r2SCAN+rVV10 on r2SCAN geometries predicts that cleavage through a sheet of interstitial H in the (111) plane of Rh (Fm-3m) (15.99 H per nm² or 1 per primitive cell of the plane, neutral cell, cut between atomic planes 2.19 Å apart) has a change in relaxed work of separation per H atom (bulk-to-surface segregation energy, negative if embrittling) of -0.79 eV and a change in relaxed work of separation ΔW_sep/W_sep,0 relative to the pure crystal of -38.0 %.